{"compound": "B6H2O13Sr3", "space_group": "P-1, #2", "method": "r2SCAN", "⟨q_Bader⟩(Sr) [e]": 1.68, "⟨q_Bader⟩(H) [e]": 0.61, "⟨q_Bader⟩(B) [e]": 2.43, "⟨q_Bader⟩(O) [e]": -1.60}
{"compound": "Ba2CeAg2Se5", "space_group": "C2/m", "method": "r2SCAN+rVV10", "⟨q_Bader⟩(Ag) [e]": 0.23, "⟨q_Bader⟩(Ba) [e]": 1.46, "⟨q_Bader⟩(Ce) [e]": 1.83, "⟨q_Bader⟩(Se) [e]": -1.04}
{"compound": "Al7Cu5Np", "space_group": "Imm2, #44", "method": "r2SCAN", "⟨q_Bader⟩(Np) [e]": 1.04, "⟨q_Bader⟩(Cu) [e]": -1.16, "⟨q_Bader⟩(Al) [e]": 0.68}
{"compound": "ZrTi3Sb2", "space_group": "Pmc21", "method": "r2SCAN", "⟨q_Bader⟩(Zr) [e]": 0.81, "⟨q_Bader⟩(Ti) [e]": 0.79, "⟨q_Bader⟩(Sb) [e]": -1.59}
{"compound": "As4Ir3La2Mg", "space_group": "P-4m2, #115", "method": "r2SCAN", "⟨q_Bader⟩(La) [e]": 1.59, "⟨q_Bader⟩(Mg) [e]": 1.61, "⟨q_Bader⟩(Ir) [e]": -0.93, "⟨q_Bader⟩(As) [e]": -0.50}
{"compound": "Br6PbTiTl", "space_group": "P1, #1", "method": "r2SCAN+U+rVV10", "⟨q_Bader⟩(Tl) [e]": 0.72, "⟨q_Bader⟩(Pb) [e]": 1.21, "⟨q_Bader⟩(Ti) [e]": 1.80, "⟨q_Bader⟩(Br) [e]": -0.62}
{"compound": "Co2ZnZr8", "space_group": "C2/m, #12", "method": "r2SCAN", "⟨q_Bader⟩(Zr) [e]": 0.76, "⟨q_Bader⟩(Co) [e]": -2.20, "⟨q_Bader⟩(Zn) [e]": -1.71}
{"compound": "Rb2AgInCl6", "space_group": "R-3", "method": "r2SCAN+rVV10", "⟨q_Bader⟩(Rb) [e]": 0.89, "⟨q_Bader⟩(Ag) [e]": 0.67, "⟨q_Bader⟩(In) [e]": 1.72, "⟨q_Bader⟩(Cl) [e]": -0.69}
{"compound": "Nb2GaB", "space_group": "P63/mmc", "method": "r2SCAN", "⟨q_Bader⟩(Nb) [e]": 1.17, "⟨q_Bader⟩(Ga) [e]": -0.70, "⟨q_Bader⟩(B) [e]": -1.64}
{"compound": "Co2RhV2", "space_group": "P4/mbm, #127", "method": "r2SCAN", "⟨q_Bader⟩(V) [e]": 1.11, "⟨q_Bader⟩(Co) [e]": -0.76, "⟨q_Bader⟩(Rh) [e]": -0.70}
{"compound": "AuHK2", "space_group": "Cmcm, #63", "method": "r2SCAN+rVV10", "⟨q_Bader⟩(K) [e]": 0.78, "⟨q_Bader⟩(Au) [e]": -0.76, "⟨q_Bader⟩(H) [e]": -0.79}
{"compound": "K10Be4O9", "space_group": "P-1", "method": "r2SCAN", "⟨q_Bader⟩(K) [e]": 0.80, "⟨q_Bader⟩(Be) [e]": 1.73, "⟨q_Bader⟩(O) [e]": -1.66}
{"compound": "La2MoN3", "space_group": "Immm, #71", "method": "r2SCAN", "⟨q_Bader⟩(La) [e]": 1.79, "⟨q_Bader⟩(Mo) [e]": 1.32, "⟨q_Bader⟩(N) [e]": -1.63}
{"compound": "B2Ti2V", "space_group": "P4/mbm, #127", "method": "r2SCAN", "⟨q_Bader⟩(Ti) [e]": 1.36, "⟨q_Bader⟩(V) [e]": 0.39, "⟨q_Bader⟩(B) [e]": -1.55}
{"compound": "Rh5IrPd2", "space_group": "I4/mmm", "method": "r2SCAN", "⟨q_Bader⟩(Rh) [e]": 0.05, "⟨q_Bader⟩(Ir) [e]": -0.10, "⟨q_Bader⟩(Pd) [e]": -0.09}
{"compound": "Cs3Na2P3Sn", "space_group": "Cmce, #64", "method": "r2SCAN+rVV10", "⟨q_Bader⟩(Cs) [e]": 0.70, "⟨q_Bader⟩(Na) [e]": 0.80, "⟨q_Bader⟩(Sn) [e]": 0.83, "⟨q_Bader⟩(P) [e]": -1.50}
{"compound": "HfInS2", "space_group": "R3m, #160", "method": "r2SCAN", "⟨q_Bader⟩(In) [e]": 0.36, "⟨q_Bader⟩(Hf) [e]": 2.12, "⟨q_Bader⟩(S) [e]": -1.24}
{"compound": "Gd3Cu4Ge4", "space_group": "Immm", "method": "r2SCAN", "⟨q_Bader⟩(Gd) [e]": 1.53, "⟨q_Bader⟩(Cu) [e]": -0.22, "⟨q_Bader⟩(Ge) [e]": -0.92}
{"compound": "MnNi2Pt8", "space_group": "C2/m, #12", "method": "r2SCAN", "⟨q_Bader⟩(Mn) [e]": 1.11, "⟨q_Bader⟩(Ni) [e]": 0.50, "⟨q_Bader⟩(Pt) [e]": -0.27}
{"compound": "Bi2CaF8", "space_group": "I4/mmm, #139", "method": "r2SCAN", "⟨q_Bader⟩(Ca) [e]": 1.71, "⟨q_Bader⟩(Bi) [e]": 2.29, "⟨q_Bader⟩(F) [e]": -0.79}
{"compound": "Ba5Co4Gd8O21", "space_group": "I4/m, #87", "method": "r2SCAN+U", "⟨q_Bader⟩(Ba) [e]": 1.53, "⟨q_Bader⟩(Gd) [e]": 2.09, "⟨q_Bader⟩(Co) [e]": 1.26, "⟨q_Bader⟩(O) [e]": -1.40}
{"compound": "Cu4FePt7", "space_group": "C2/m, #12", "method": "r2SCAN", "⟨q_Bader⟩(Fe) [e]": 0.98, "⟨q_Bader⟩(Pt) [e]": -0.36, "⟨q_Bader⟩(Cu) [e]": 0.38}
{"compound": "Br5CsK2Mg", "space_group": "Immm, #71", "method": "r2SCAN+rVV10", "⟨q_Bader⟩(Cs) [e]": 0.86, "⟨q_Bader⟩(K) [e]": 0.85, "⟨q_Bader⟩(Mg) [e]": 1.72, "⟨q_Bader⟩(Br) [e]": -0.85}
{"compound": "RhGeTe", "space_group": "Pbca", "method": "r2SCAN", "⟨q_Bader⟩(Rh) [e]": -0.37, "⟨q_Bader⟩(Ge) [e]": 0.43, "⟨q_Bader⟩(Te) [e]": -0.06}
{"compound": "Ba3O5Pt", "space_group": "P4/mbm, #127", "method": "r2SCAN", "⟨q_Bader⟩(Ba) [e]": 1.56, "⟨q_Bader⟩(Pt) [e]": 1.15, "⟨q_Bader⟩(O) [e]": -1.17}
{"compound": "AsPRu2Sr", "space_group": "I4mm, #107", "method": "r2SCAN", "⟨q_Bader⟩(Sr) [e]": 1.45, "⟨q_Bader⟩(Ru) [e]": -0.21, "⟨q_Bader⟩(As) [e]": -0.50, "⟨q_Bader⟩(P) [e]": -0.54}
{"compound": "Ba2Rh5Sn4", "space_group": "Fmmm, #69", "method": "r2SCAN", "⟨q_Bader⟩(Ba) [e]": 1.30, "⟨q_Bader⟩(Rh) [e]": -0.78, "⟨q_Bader⟩(Sn) [e]": 0.32}
{"compound": "CaLa4Y3Se8", "space_group": "R-3m", "method": "r2SCAN+rVV10", "⟨q_Bader⟩(Ca) [e]": 1.42, "⟨q_Bader⟩(La) [e]": 1.47, "⟨q_Bader⟩(Y) [e]": 1.76, "⟨q_Bader⟩(Se) [e]": -1.57}
{"compound": "AlPdY", "space_group": "Pbcm, #57", "method": "r2SCAN", "⟨q_Bader⟩(Y) [e]": 1.62, "⟨q_Bader⟩(Pd) [e]": -2.25, "⟨q_Bader⟩(Al) [e]": 0.63}
{"compound": "La2NpS5", "space_group": "Pnma, #62", "method": "r2SCAN", "⟨q_Bader⟩(La) [e]": 1.93, "⟨q_Bader⟩(Np) [e]": 2.06, "⟨q_Bader⟩(S) [e]": -1.19}
{"compound": "C9H12O8Zn", "space_group": "P-1, #2", "method": "r2SCAN+rVV10", "⟨q_Bader⟩(Zn) [e]": 1.43, "⟨q_Bader⟩(H) [e]": 0.36, "⟨q_Bader⟩(C) [e]": 0.48, "⟨q_Bader⟩(O) [e]": -1.25}
{"compound": "Ti2V2Pd", "space_group": "I4/mmm", "method": "r2SCAN", "⟨q_Bader⟩(Ti) [e]": 0.98, "⟨q_Bader⟩(V) [e]": -0.25, "⟨q_Bader⟩(Pd) [e]": -1.47}